{"formula": "hydroxylated hexagonal La2O3(0001), with 10.0 OH per nm²", "case": "reaction OH* + aniline → NHPh* + H2O, 1.20 nm² cell", "xc": "rev-vdW-DF2//r2SCAN+rVV10", "remark": "not checked against measurements; the slab has a lower form; the surface has many forms, and lower ones may exist", "adsorbed-product state energy with respect to the isolated reactants [eV]": -0.57, "energy of the separated products relative to the separated reactants [eV]": 0.70, "desorption energy E_des of the gas-phase product [eV]": 1.27}
{"formula": "amorphous HfO2 with 6.7 OH per nm²", "case": "reaction Hf(NMe2)4 → HfC8H24N4(H)* (in which the surface's O-H bond parts, with what it took from the surface in brackets; Hf(NMe2)4 = tetrakis(dimethylamido)hafnium) at a full inhibitor layer of trimethoxy(phenyl)silane (bound by SiPh(OMe)3 + H* → SiC8H11O2* + CH4O; 2.5 per nm²), less one molecule per cell,, 1.19 nm² cell", "xc": "r2SCAN+rVV10", "remark": "not checked against measurements; a product has no bond to the surface, and might desorb; one patch of a glass that a learned potential made; the reference layer relaxed to a lower form", "adsorbed-product state energy with respect to the isolated reactants [eV]": -0.58}